First-principles data

We ran HSE06 on Pb(HF2)F (P21/m) and found that its theoretical lowest direct bandgap is 6.35 eV.